[r2SCAN+rVV10] hydroxylated (-111) surface of monoclinic HfO2 with 2.3 terminal and 2.3 bridging OH groups per nm², Cl atom (bonded to P, and to Hf of the surface; one of 2 alike) of intact adsorbed PCl3, 0.76 nm⁻² coverage (remark: at best metastable, as a reacted form is lower): bond length Cl-P = 2.10 Å, bond length Cl-Hf (to the surface) = 2.94 Å, height above the adsorbate-free surface's top heavy atom = 1.0 Å